DFT results

bare W(110) surface, ordered monolayer of the carboxylic acid C9H18O2 (R-COOH → RCOO* + ½ H2, R = octyl), packing density 3.54 molecules/nm², 1 per supercell by BEEF-vdW on rev-vdW-DF2 geometries (remark: this kind of calculation missed its lab check; such changes were mostly too negative; a carboxylate has bent over, and binds through its carbon too) -> work function shift relative to the uncoated surface -0.96 eV
bare Ru(0001) surface, ordered monolayer of the carboxylic acid C13H10O2 (R-COOH → RCOO* + ½ H2, R = biphenyl-4-yl), packing density 3.97 molecules/nm², 2 per supercell by optB88-vdW on rev-vdW-DF2 geometries (remark: this kind of calculation missed its lab check; such changes were mostly too negative; noisy by about 0.05 eV) -> work function shift relative to the uncoated surface -1.79 eV